At the DFT-r2SCAN level, dissolved W in CoSi2 [Fm-3m] (rich limits set by the pure elements or spontaneous vacancies, ignoring other compounds) (remark: this method missed its lab check; this route is in doubt) shows an equilibrium activation energy Q for diffusion via Co vacancies in the Co-rich limit, measured from its lowest-energy site of 6.50 eV and an equilibrium activation energy for diffusion by the Co vacancy mechanism, relative to its most stable site (Si-rich limit) of 3.58 eV.